Computed values

## a-SiO<sub>2</sub> with a surface OH coverage of 4.1 per nm², reaction EtOH → OEt* + H* (by O-H scission, opening one of the surface's Si-O bonds; EtOH = ethanol), 1.45 nm² cell
rev-vdW-DF2//r2SCAN+rVV10 results
remark: not checked against measurements; one patch of a glass that a learned potential made; the slab has a lower form
reaction energy (from the separated reactants to the adsorbed products): -0.71 eV

## ZnInGaO4 in R3m, Mg on Zn's site, ordered model, neutral, 1e20 defects/cm³
r2SCAN + T-matrix and Boltzmann transport results
remark: this method missed its lab check; the real, disordered material conducts heat much less well
lattice thermal conductivity at 300 K (perpendicular to c): 25.5 W/(m K)
lattice thermal conductivity at 300 K (along c): 19.1 W/(m K)

## the aqueous cleavage of the Si-H bond of SiHF2-H by water, 3 further explicit waters, in pure water, an alternative to the lowest path found, associative path
ωB97M-V/SMD//B3LYP-D4 results
remark: this method missed its lab check; rough, as a constrained structure stands in for a saddle
Gibbs energy barrier at 25 °C (largest rise from the reactants or any minimum reached first): 69.1 kJ/mol

## CaZrO<sub>3</sub> with the perovskite structure, (111) film at 0% biaxial strain, space group P21/c, pseudocubic axes a ≤ b ≤ c
PBEsol on r2SCAN+rVV10 geometries results
remark: not checked against measurements
mean Born effective charge of O along a: -2.70 e
mean Born effective charge of O along b: -2.76 e
mean Born effective charge of O along c: -2.76 e

## hydroxylated monoclinic ZrO2(-111), with 4.5 bridging OH per nm², carrying the product of O-H* + MoO2Cl2 → O-MoO2Cl* + HCl, reaction MoO2Cl* + H2 → MoHO2* + HCl, 1.33 nm² cell, gas at 10 Pa
transition-state theory on rev-vdW-DF2//r2SCAN+rVV10 results
remark: not checked against measurements; the precursor's own reaction is doubtful
Arrhenius activation energy of the reaction from the adsorbed state (250 °C): 1.66 eV
log10 of the rate constant of the reaction from the adsorbed state in s⁻¹ (250 °C): -4.3
log10 of the reverse rate constant in s⁻¹ (250 °C): 10.8
log10 of the reaction probability per collision (250 °C): -17.7

## bis(hexafluoroacetylacetonato)copper adsorbed on bare Cu(111), coverage 0.67 per nm², intact
vdW-DF2 results
remark: partly dissociated, with a bond stretched by over 18%
shortest bond from adsorbate Cu to surface Cu: 2.53 Å

## the gas-phase dissociative ionization e⁻ + TaCl5 → TaCl4⁺ + Cl + 2 e⁻
PBE0-D3(BJ)//ωB97X-D3(BJ) results
remark: not checked against measurements
thermochemical threshold energy at 0 K: 10.77 eV

## one molybdenum atom on free-standing monolayer 1H-WSe<sub>2</sub> with oxygen in place of one selenium of the upper face
r2SCAN+rVV10 results
remark: not checked against measurements; assumes that the spin changes freely
barrier to pass through the sheet from where it lands (from above): 0.99 eV
barrier to pass through the sheet from where it lands (from below): 0.83 eV

## gaseous ZnCl2(OMe2)⁺, doublet, cation of: dichloro(dimethyl ether)zinc
ωB97X-D3(BJ) results
zero-point energy: 2.299 eV

## HfF4(100), reaction HfH3* + F* + H2(g) → HfH4* + HF(g) at a top Hf atom (originally bonded to 6 F), 1.52 nm² cell
rev-vdW-DF2//r2SCAN+rVV10 results
remark: not checked against measurements
reaction energy of the ligand's uptake: 2.00 eV

## bare Ir(111), O atom (bonded to H and C, and to Ir of the surface) of intact adsorbed CF3COOH, coverage 0.98 per nm²
RPBE ΔSCF on r2SCAN+rVV10 geometries results
remark: not checked against measurements
core-level O 1s binding-energy shift (relative to O bonded to H and C in gaseous CF3COOH, after adding the adsorbate-free surface's work function): -3.54 eV

## the reaction CHCHCHCHC* + O* → CCHCHCHC* + OH* on Ru(10-11)
optB88-vdW//rev-vdW-DF2 results
remark: not checked against measurements
reaction energy (each species adsorbed separately): 0.25 eV

## amorphous oxide with a metal composition of In:Ga:Zn = 2:1:1, O atom (bonded to 3 In and 1 Zn at 1.96 to 2.27 Å), defect-free, quenched sample 7
HSE06 on r2SCAN geometries results
remark: such values missed their lab check; a learned potential made the glass
quadrupole coupling C_Q of ¹⁷O: 2.23 MHz

## Ga<sub>2</sub>O<sub>3</sub> (amorphous), reaction Ga-O + H2O → Ga-OH + H-O of one molecule with one Ga-O bond, at one 1.84 Å bond picked as typical, with the attacked Ga bonded to 5 O, and the leaving O to 3 Ga at angles of 99° and 129° to the bond, at the transition state
r2SCAN+rVV10 results
remark: a learned potential made the glass; other bonds change too; the attacked bond doesn't fully break
Bader charge of the attacked Ga: 1.97 e
Bader charge of the leaving O: -1.28 e
Bader charge of the molecule's O: -1.30 e
Bader charge of the transferred H: 0.59 e

## gas-phase reaction WO2I2 → WO2I + I
ωB97M(2)//PBE0-D3(BJ) results
bond dissociation enthalpy at 298 K: 318.8 kJ/mol

## WSi<sub>2</sub>(001) surface in I4/mmm, No. 139, outer planes as cut: Si/W/Si/Si at depths of 0.0/1.3/2.6/3.9 Å, axes: 3.2 × 3.2 × 7.9 Å
r2SCAN+rVV10//rev-vdW-DF2 results
remark: not checked against measurements
surface energy: 2.95 J/m2

## P21/c Hf<sub>0.5</sub>Zr<sub>0.5</sub>O<sub>2</sub> with 3.12% of the cations replaced by Mg, charge-balanced by O vacancies at 1.56% site concentration, clamped to the polar phase's (001) plane at -3% biaxial strain, in its own lowest orientation, one quasi-random Zr16Hf15MgO63 cell
r2SCAN+rVV10 results
mean Bader charge of Mg: 1.76 e
mean Bader charge of Hf: 2.71 e
mean Bader charge of Zr: 2.67 e
mean Bader charge of O: -1.35 e

## a-Al<sub>2</sub>O<sub>3</sub> with a surface OH coverage of 7.2 per nm², reaction MoCl5 → MoCl4* + Cl* at a full inhibitor layer of phenol (bound by phenol + OH* → C6H5O* + H2O; 3.6 per nm²), less one molecule per cell,, 1.11 nm² cell, gas at 10 Pa
transition-state theory on r2SCAN+rVV10 results
remark: not checked against measurements; from a constrained structure, not a true saddle; one patch of a glass that a learned potential made; the slab has a lower form; with estimated vibrations
log10 of the prefactor of the reaction from the adsorbed state in s⁻¹ (400 °C): 11.4
log10 of the rate constant of the reaction from the adsorbed state in s⁻¹ (400 °C): 0.6

## gas-phase dissociation BBr3(OMe2)⁻ (in loosely held pieces) → BBr2(OMe2) + Br⁻
ωB97M-V//ωB97X-D3(BJ) results
remark: not checked against measurements
dissociation energy at 0 K: 2.87 eV

## gas-phase ion-pair dissociation e⁻ + HCOOH → HOCO⁺ + H⁻ + e⁻, parent molecule: formic acid
r2SCAN-D4//ωB97X-D3(BJ) results
remark: not checked against measurements
thermochemical threshold energy at 0 K: 11.51 eV

## dissociative electron capture by CH₂FCH=CH₂ in the gas phase to give CH₂FCHCH⁻ and atomic hydrogen, parent molecule: 3-fluoropropene
B2GP-PLYP-D3(BJ)//ωB97X-D3(BJ) results
remark: not checked against measurements
thermochemical threshold energy at 0 K: 3.54 eV

## intermediate in the gas-phase exchange of ligands between MoOCl<sub>4</sub> and AlI<sub>3</sub> to give MoOCl<sub>3</sub>I and AlClI<sub>2</sub>, singlet, with both the old and the new bonds
ωB97X-D3(BJ) results
Mo-Cl distance (bond that the reaction breaks): 2.53 Å
Mo-Cl Mayer bond order (bond that the reaction breaks): 0.63
Al-I distance (bond that the reaction breaks): 2.54 Å
Al-I Mayer bond order (bond that the reaction breaks): 0.82
Mo-I distance (bond that the reaction forms): 3.03 Å
Mo-I Mayer bond order (bond that the reaction forms): 0.54

## Be–Mg pair (neutral atoms, isolated), lowest electronic state found, relative to the separate atoms
scalar-relativistic Hartree-Fock results
remark: not checked against measurements
interaction energy (0.05 Å apart): 9947.4 eV
interaction energy (0.07 Å apart): 6380.9 eV
interaction energy (0.1 Å apart): 3829.3 eV
interaction energy (0.125 Å apart): 2699.6 eV
interaction energy (0.15 Å apart): 1988.2 eV
interaction energy (0.2 Å apart): 1187.2 eV

## gas-phase reaction Si(CH2Ph)(OMe)3 → Si(OMe)3 + CH2Ph
a collision-limit estimate on r2SCAN-D4//PBE0-D3(BJ) results
remark: not checked against measurements
log10 of an upper bound on the high-pressure rate constant in s⁻¹ (200 °C): -14.9
log10 of an upper bound on the high-pressure rate constant in s⁻¹ (300 °C): -8.8
log10 of an upper bound on the high-pressure rate constant in s⁻¹ (400 °C): -4.5

## a-Ta<sub>2</sub>O<sub>5</sub> with a surface OH coverage of 4.7 per nm², reaction O-H* + Ru(tmm)(CO)3 → O-Ru(CO)3(tmm·H)* (Ru(tmm)(CO)3 = tricarbonyl(trimethylenemethane)ruthenium) at a full inhibitor layer of trimethoxy(propyl)silane (bound by Si(nPr)(OMe)3 + H* → SiC5H13O2* + CH4O; 1.6 per nm²), 1.27 nm² cell, gas at 10 Pa
transition-state theory on optB88-vdW//r2SCAN+rVV10 results
remark: not checked against measurements; a higher saddle may lie on the way; an unconfirmed saddle; one patch of a glass that a learned potential made; the product can fall back, so it assumes a further step that takes 1 s; the slab has a lower form; with estimated vibrations
log10 of the net rate per site in s⁻¹, ignoring competing reactions (150 °C): -7.7
log10 of the net rate per site in s⁻¹, ignoring competing reactions (250 °C): -7.7
log10 of the net rate per site in s⁻¹, ignoring competing reactions (350 °C): -8.7

## reaction Rh(hfac)* → Rh(CF3C(O)CC(CF3)O)* + H* on Rh(211), hfac: hexafluoroacetylacetonate
rev-vdW-DF2 results
remark: this method puts whole depositions too far uphill
reaction energy (each species adsorbed separately): 0.05 eV

## Li and P co-doped wurtzite AlN (4.17% and 4.17% of cation sites, respectively), stress-free, one quasi-random Al44Li2P2N48 cell
PBEsol results
longitudinal sound speed along c at open circuit: 10.59 km/s

## zinc-blende Ge<sub>0.5</sub>Si<sub>0.5</sub> in F-43m, No. 216, substitutional Be on the Ge site, ordered model, charge -2, no free-carrier scattering, 1e20 defects/cm³
PBEsol (partly with r2SCAN force constants) + T-matrix and Boltzmann transport results
remark: the same calculation in r2SCAN missed its lab check on dopants that give free carriers; from a small supercell, whose images affect the defect strongly; the real, disordered material conducts heat much less well
mean phonon-defect scattering rate (0.5 THz): 0.013 ns⁻¹
mean phonon-defect scattering rate (1 THz): 0.21 ns⁻¹
mean phonon-defect scattering rate (1.5 THz): 1.0 ns⁻¹
mean phonon-defect scattering rate (2 THz): 4.0 ns⁻¹
mean phonon-defect scattering rate (3 THz): 32 ns⁻¹
mean phonon-defect scattering rate (4 THz): 63 ns⁻¹

## the gas-phase dissociative ionization e⁻ + InMe2(OH2) → InMe2 + H2O⁺ + 2 e⁻
ωB97M-V//ωB97X-D3(BJ) results
remark: not checked against measurements
thermochemical threshold energy at 0 K: 12.78 eV

## ScOs<sub>2</sub> in P6<sub>3</sub>/mmc, No. 194, (10-11) top surface, current in that plane and perpendicular to [-12-10], single crystal with fully diffuse surfaces
r2SCAN + a Boltzmann size-effect model results
remark: not checked against measurements; its bulk resistivity comes from a calculation that missed its lab check; the mean free path is too short for Boltzmann transport to be reliable
square-wire resistivity at 295 K (5 nm wide): 67.2 μΩ cm
square-wire resistivity at 295 K (10 nm wide): 58.8 μΩ cm
square-wire resistivity at 295 K (20 nm wide): 54.8 μΩ cm

## amorphous indium-zinc oxide (1:3 In:Zn), In atom (neighbours O at 2.10, 2.16, 2.20, 2.21, 2.35 and 2.52 Å; nearest metal Zn at 3.12 Å; 4.36 Å from the defect) at an O vacancy (charge +1; the missing O was bonded to 1 In and 3 Zn; nearest metals Zn at 1.9 Å, Zn at 2.0 Å, Zn at 2.4 Å, In at 2.6 Å and Zn at 3.1 Å)
HSE06 on r2SCAN geometries results
remark: not checked against measurements; a learned potential made the glass; it may ionize in a larger cell; this method's Ga and In couplings were 30 to 70% too small in two measured radicals; the isotropic part lacks core polarization; this form is never the stable one in HSE06
isotropic ¹¹⁵In hyperfine coupling: 100 MHz
principal ¹¹⁵In hyperfine value (smallest in size): 100 MHz
principal ¹¹⁵In hyperfine value (middle in size): 100 MHz
principal ¹¹⁵In hyperfine value (largest in size): 102 MHz

## perovskite SrTiO3 with 1 Al for Ti and 1 F for O in 4 formula units, lowest arrangement found, stress-free, space group P4, pseudocubic axes a ≤ b ≤ c
r2SCAN+rVV10 results
remark: this method missed its lab check; the cell is polar, so this may be a frozen ferroelectric's response; omits the quantum motion that keeps real SrTiO3 non-polar
soft-mode frequency along a: 108 cm-1
soft-mode frequency along b: 108 cm-1
soft-mode frequency along c: 81 cm-1
soft-mode share of the ionic permittivity along a: 0.46
soft-mode share of the ionic permittivity along b: 0.46
soft-mode share of the ionic permittivity along c: 0.19